First-principles data

Crystal  Symmetry  System  Theory  Result
Cu2Al2S3Te  C2  (100) in-plane biaxial strain of +2.25%, no out-of-plane cell relaxation  DFT-PBEsol  calculated smallest valence-to-conduction band gap at the same k-point 1.006 eV
HfTiSe2Te2  P3m1  +2% biaxial strain parallel to (0001)  rVV10  lowest Γ-point phonon frequency excluding acoustic modes (imaginary reported as negative) 22.41 1/cm
Zn3SiGe2P6  C2  -  vdW-DF-cx  formation enthalpy -0.20 eV/atom
LaBN2  R-3m  -0.75% biaxial strain parallel to (10-10)  DFT (r2SCAN)  lattice strain Δd/d0 of the (10-10) planes 0.663 %
Sr2IrCd  Cm  +2.25% biaxial strain parallel to (001)  DFT-PBEsol  unit-cell parameter a 8.126 Å; b-axis length 4.684 Å; c-axis length 7.765 Å; ρ 5.751 g/cm^3; mean nearest-neighbour distance 2.986 Å; minimum distance from Ir to its nearest neighbors 2.707 Å
Rb3KN4F2  Cm  -  DFT-PBEsol  electronic density of states near the Fermi level (within about 0.4 eV) 0.398 states/eV per atom; Voigt–Reuss–Hill shear modulus 12.05 GPa; Hill-averaged Young's modulus 30.92 GPa; highest Gamma-point phonon wavenumber of the calculated cell 1904 1/cm; mixing enthalpy with respect to C2/m K2N2F and C2/m Rb2N2F 2.835 meV per atom; Hill-averaged Poisson ratio 0.283
MoZn6  Fm-3m  -  DFT (r2SCAN)  resistivity ρ at 300 K 55.0 μΩ cm
Pb3GeO4  I4mm  -  PBEsol+D3(BJ)  calculated energy band gap 1.32 eV